First-principles data

Formula & Symmetry & System & Theory & Remark & Work function φ [eV] \\
\hline
Ga4Cu4Sr & I4/m & (101) surface, 7.9 Å film & PBEsol & - & 4.4 \\
Sr3MnN3 & P63/m & (0001) surface, 7.8 Å film & vdW-DF & - & 1.8 \\
Sr4ZnIn & P4/mmm & (110) surface, 5.6 Å film & SOGGA & - & 2.6 \\
RhRu4Ti5 & P4/mmm & (110) surface, 8.6 Å film & PBEsol & - & 4.6 \\
TaWS3Se & - & sheet & HSE06 & doubtful & 5.7 \\
Al4Cu3 & R3m & (11-20) surface, 4.1 Å film & PBEsol & doubtful: the cells may differ in a second way, such as a distortion that only some of them made, so their differences needn't come from the stated change & 4.5 \\
NbFeIrAl & F-43m & (110) surface, 8.6 Å film & HSE06 & doubtful & 4.7 \\
Al3Sc5 & P4/mmm & (110) surface, 11.0 Å film & PBEsol & - & 3.5 \\